## C14 HfFe2 (space group P63/mmc)
GGA-PBEsol results
DOS near E_F (about ±0.4 eV): 0.971 states/eV per atom
spin polarisation near the Fermi level: -8.34 %
largest local magnetic moment (spin contribution): 1.625 μ_B

## trigonal Au2CuIn3Sn6 (space group #156), under biaxial strain of -0.8% in the (0001) plane
BLYP results
DOS near E_F (about ±0.4 eV): 0.444 states/eV per atom

## Si6Ge5Sn (space group P3m1), -2% uniaxial strain along [0001]
GGA-PBEsol results
DOS near E_F (about ±0.4 eV): 0.078 states/eV per atom
elastic strain energy: 4.199 meV per atom
σ_uniaxial (tensile > 0): -3.000 GPa

## hexagonal Ta5N6 (space group #193)
GGA-PBE results
remark: doubtful
DOS near E_F (about ±0.4 eV): 0.281 states/eV per atom

## monoclinic Fe7Co5Ni2 (space group #10), under biaxial strain of +2% in the (001) plane
r²SCAN results
DOS near E_F (about ±0.4 eV): 0.638 states/eV per atom
spin polarisation near the Fermi level: -60.07 %
largest local magnetic moment (spin contribution): 3.008 μ_B

## SnMoSe4 (space group P-3m1)
RPBE results
DOS near E_F (about ±0.4 eV): 0.272 states/eV per atom

## rhombohedral MgCu2Zn3O6 (space group #146), at the lattice parameters of MgCd2Zn3O6
GGA-PBE results
DOS near E_F (about ±0.4 eV): 0.473 states/eV per atom
spin polarisation near the Fermi level: -65.54 %
largest local magnetic moment (spin contribution): 0.586 μ_B

## SnSi11 (space group P3m1), -2.25% biaxial strain in the (0001) plane
rSCAN results
DOS near E_F (about ±0.4 eV): 0.071 states/eV per atom

## monoclinic W2Mo2Se3Te5 (space group #6), under biaxial strain of +1.5% in the (001) plane
optB88-vdW results
DOS near E_F (about ±0.4 eV): 0.323 states/eV per atom

## tetragonal LiVBr4 (space group #109)
GGA-PBE results
remark: doubtful
DOS near E_F (about ±0.4 eV): 0.525 states/eV per atom
spin polarisation near the Fermi level: 99.98 %

## hexagonal Mo3ReS8 (space group #187), under 3 GPa
GFN1-xTB (tight binding) results
remark: doubtful: it relaxed to a cell whose proportions differ from the given one's by over 8%
DOS near E_F (about ±0.4 eV): 0.212 states/eV per atom

## trigonal As2InB3N6 (space group #156)
PBE+D3(BJ) results
DOS near E_F (about ±0.4 eV): 0.215 states/eV per atom

## MnAu (space group C2/m), -1.5% biaxial strain in the (100) plane
rSCAN results
DOS near E_F (about ±0.4 eV): 0.497 states/eV per atom
largest local magnetic moment (spin contribution): 3.958 μ_B
experimental value: unstrained MnAu (distorted CsCl type, P4/mmm): ordered moment 3.5 μB (for Mn)

## orthorhombic HfTi2VO8 (space group #65)
SCAN results
remark: doubtful: the average over energy may be far from the value at the Fermi level itself, and can even change the other way
DOS near E_F (about ±0.4 eV): 0.226 states/eV per atom
spin polarisation near the Fermi level: 99.57 %

## orthorhombic CoNi3Si8 (space group #65), uniaxial [001] strain of -1.5%
GGA-PBE results
DOS near E_F (about ±0.4 eV): 0.218 states/eV per atom
elastic strain energy: 1.964 meV per atom
σ_uniaxial (tensile > 0): -2.806 GPa

## monoclinic TiVO4 (space group #7), under biaxial strain of +3% in the (010) plane
GGA-PBEsol results
DOS near E_F (about ±0.4 eV): 0.345 states/eV per atom
largest local magnetic moment (spin contribution): 0.954 μ_B
elastic strain energy: 14.05 meV per atom
average in-plane normal stress (+ tensile, − compressive): 7.930 GPa

## Ta3Nb5N8 (space group Imm2), -2.4% uniaxial strain along [001]
LAK results
DOS near E_F (about ±0.4 eV): 0.146 states/eV per atom

## hexagonal WTiMo2S8 (space group #187)
LDA (VWN) results
DOS near E_F (about ±0.4 eV): 0.145 states/eV per atom

## InB5N5Sb (space group P3m1)
optB88-vdW results
DOS near E_F (about ±0.4 eV): 0.189 states/eV per atom

## monoclinic NaCu3Ru2S6 (space group #12)
GGA-PBE results
DOS near E_F (about ±0.4 eV): 0.522 states/eV per atom

## trigonal SnSi3C2Ge2 (space group #156)
GGA-PBEsol results
DOS near E_F (about ±0.4 eV): 0.132 states/eV per atom

## orthorhombic NbWTa2Ge8 (space group #47)
AM05 results
DOS near E_F (about ±0.4 eV): 0.281 states/eV per atom

## orthorhombic ZrVN2 (space group #47), +3.38% [001]/[010] shear strain
GGA-PBE results
DOS near E_F (about ±0.4 eV): 0.372 states/eV per atom
largest local magnetic moment (spin contribution): 1.760 μ_B
elastic strain energy: 4.947 meV per atom
tangential stress: 4.302 GPa

## trigonal SbB5N6 (space group #156)
PBE+D3(BJ) results
DOS near E_F (about ±0.4 eV): 0.060 states/eV per atom

## orthorhombic TiAlNb5Ru7 (space group #38)
GGA-PBE results
DOS near E_F (about ±0.4 eV): 0.740 states/eV per atom

## tetragonal RuCo4Si10 (space group #139), under biaxial strain of -2% in the (001) plane
GGA-PBE results
DOS near E_F (about ±0.4 eV): 0.393 states/eV per atom
elastic strain energy: 5.261 meV per atom
average in-plane normal stress (+ tensile, − compressive): -3.224 GPa

## hexagonal HfZr5N6 (space group #187), +2.25% [0001]/[1-100] shear strain
GGA-PBE results
DOS near E_F (about ±0.4 eV): 0.260 states/eV per atom

## TiV2NbO8 (space group Cmm2), -3% uniaxial strain along [001]
GGA-PBE results
DOS near E_F (about ±0.4 eV): 0.367 states/eV per atom
spin polarisation near the Fermi level: 83.79 %
largest local magnetic moment (spin contribution): 1.319 μ_B

## monoclinic HfNbCN (space group #10)
r2SCAN+D3(BJ) results
DOS near E_F (about ±0.4 eV): 0.312 states/eV per atom
ΔE relative to the R3m configuration: 8.336 meV per atom

## monoclinic IrPt3Ni4Si8 (space group #6)
GGA-PBEsol results
DOS near E_F (about ±0.4 eV): 0.271 states/eV per atom

## monoclinic TaMoO4 (space group #14)
GGA-PBE results
DOS near E_F (about ±0.4 eV): 0.280 states/eV per atom
spin polarisation near the Fermi level: 31.71 %
largest local magnetic moment (spin contribution): 2.363 μ_B

## β-Co
PW91 results
remark: doubtful
DOS near E_F (about ±0.4 eV): 2.258 states/eV per atom